Calculated properties

The (1 1 0) surface plane of ZnCo4Hf5 (space group P4/mmm) (thickness t = 8.9 Å) was studied in HSE06, where its net magnetic moment μ equals 0.22 Bohr magnetons per atom. Within r²SCAN+D4, the (11-20) surface plane of ordered Cd0.5Zn0.5S0.75Se0.25 (space group R3m) (thickness t = 8.0 Å) is found to have a computed minimum direct band gap of 2.253 eV. Zn5ZrMg4 (space group P4/mmm) was studied in WC (remark: doubtful), where its electronic density of states near the Fermi level (within about 0.2 eV) equals 0.325 states/eV per atom. Bismuth substituting for palladium (Bi(Pd)) in B2 InPd (1/16 substitution) was studied in HSE03, where its electronic density of states near the Fermi level (within about 0.4 eV) equals 0.286 states/eV per atom. A neutral tin-on-manganese antisite (Sn(Mn)) (site 1 of 2) in SnMn2MgO6 (space group R3) (40-atom supercell) was studied in PBEsol, where its net spin magnetic moment per cell equals 29 μ_B and its maximum local spin moment equals 3.842 μ_B. Within PBEsol, a neutral rhodium vacancy defect (Vac(Rh)) in NiRh2Ta (space group P4/mmm) (32-atom host supercell, chemical potentials taken from the elemental phases) is found to have a formation enthalpy of 2.48 eV. A neutral Zr vacancy in ScZr2InN (space group P4/mmm) (30-atom cell, from the pure elements) was studied in HSE06 (remark: doubtful: it includes the strain energy of another functional's geometry), where its formation enthalpy equals 1.28 eV. AlCrZrC (space group P-6m2) was studied in MACE-MPA-0 (machine-learned potential) (remark: without LO-TO splitting), where its maximum zone-center phonon frequency (no LO-TO splitting) equals 537 cm-1. Within PBEsol, ordered FrBr0.2Cl0.2I0.6 (space group Cm) is found to have an E_f of -1.70 eV per atom. Within PET-OMat-S (machine-learned potential), Cr5W (space group C2/m) is found to have an E_f of 0.05 eV per atom. Radium substituting for cesium (Ra(Cs)) in CsBF4 (space group Pnma) (1/4 substitution) was studied in r²SCAN+rVV10, where its computed largest energy gap near the Fermi level equals 7.006 eV and its computed energy gap between occupied and unoccupied states equals 0.000 eV. AlIn4N2As3 (space group R3m) was studied in PBEsol, where its volume equals 21.5 Å³ per atom. ordered Zr0.5Ti0.5Te0.75SeS0.25 (space group Pm) was studied in LDA (remark: doubtful: it includes the strain energy of another functional's geometry), where its E_f equals -1.14 eV per atom. Within HSE06+SOC, nitrogen substituting for oxygen (N(O)) in VFr2OF5 (space group I4mm) (1/4 substitution) is found to have a computed energy gap between occupied and unoccupied states of 2.098 eV, a net spin magnetic moment per cell of 0.997 μ_B, a maximum local spin moment of 0.883 μ_B and a maximum absolute site-resolved orbital moment m_orb of 0.048 μ_B. The (1 0 0) surface plane of ordered Cd0.6Hg0.4S0.6Se0.4 (space group C2) (thickness t = 4.7 Å) was studied in r²SCAN, where its electron affinity equals 3.75 eV. Within HSE06, RhNbAs (space group Pnma) is found to have a computed bandgap of 0.00 eV. Within WC, aluminum substituting for zinc (Al(Zn)) (next to 4 Au and 4 Rh) in Zn4AuRh3 (space group Pmmm) (1/16 substitution) (remark: doubtful: it includes the strain energy of another functional's geometry) is found to have a substitution energy of -1.10 eV. Within HSE06, Cd4Ca3 (space group Immm) is found to have an incompressibility of 31 GPa. Within PBEsol, a neutral aluminum vacancy defect (Vac(Al)) (next to 2 Al, 4 As and 2 Sb) in ordered AlAs0.5Sb0.5 (space group Cm) (32-atom supercell) is found to have a mean outward displacement of first-shell atoms from the defect site of -0.086 Å and a maximum atomic displacement in the host lattice of 0.542 Å. Within HSE06, a neutral native hafnium interstitial (Hf(i)) in HfY2MgO6 (space group R3) (40-atom supercell) is found to have a computed largest energy gap near the Fermi level of 4.146 eV and a computed energy gap between occupied and unoccupied states of 1.028 eV. Mg5Ta3N8 (space group R-3m) was studied in HISS, where its electronic density of states near the Fermi level (within about 0.4 eV) equals 0.136 states/eV per atom. Zr4NiCu (space group P4/mcc) was studied in PBEsol, where its E_f equals -0.25 eV per atom. Within HSE06, the (1 1 0) surface plane of β-ZrBaF6 (thickness t = 15.8 Å) is found to have a computed minimum direct band gap of 8.556 eV. SnAlZn2Ba (space group I4mm) was studied in HSE06, where its electronic density of states near the Fermi level (within about 0.4 eV) equals 0.283 states/eV per atom. A neutral Nb vacancy (next to 3 Al, 6 Co, 6 Mn and 1 Nb) in Nb3Mn5Co3Al (space group P3m1) (36-atom cell) was studied in PBEsol, where its electronic density of states near the Fermi level (within about 0.4 eV) equals 1.201 states/eV per atom, its spin polarisation near the Fermi level equals -1.88 %, its net spin magnetic moment per cell equals 3.569 μ_B and its maximum local spin moment equals 0.918 μ_B. The (11-20) surface of CaBe2P2 (space group P-3m1) (9.3 Å film) was studied in r²SCAN, where its ionisation energy equals 4.21 eV. Within LDA, lead substituting for germanium (Pb(Ge)) in V5BGe3 (space group P6_3/mcm) (16.7% Pb substitution) is found to have an electronic density of states near the Fermi level (within about 0.4 eV) of 0.807 states/eV per atom. Within r²SCAN+SOC, the (1 1 0) surface plane of Pd2Pt4V (space group C2/m) (thickness t = 10.5 Å) is found to have a work function φ of 5.08 eV. A nanosheet of BiPd5Se2 (space group I4/mmm) (3L) was studied in r²SCAN-L, where its electronic density of states near the Fermi level (within about 0.2 eV) equals 0.578 states/eV per atom. A neutral silver vacancy defect (Vac(Ag)) (site 3 of 3) in SnZn6Ag6 (space group C2/m) (26-atom host supercell, chemical potentials taken from the elemental phases) was studied in PET-OMat-S (machine-learned potential), where its formation enthalpy equals 0.63 eV. ScPd2Pb (space group Fm-3m) was studied in r²SCAN-L, where its electronic density of states near the Fermi level (within about 0.4 eV) equals 0.501 states/eV per atom. Within PBEsol, K2SeSO8 (space group P1) is found to have an E_f of -1.30 eV per atom.